| Formula | Symmetry | System | Theory | Volume per atom [A^3/atom] |
|---|---|---|---|---|
| LiAs3O8 | C2/m | -3% biaxial strain in the (001) plane | CHGNet 0.3.0 (machine-learned potential) | 12 |
| AlAs2BGaP | P1 | - | HSE06 | 19 |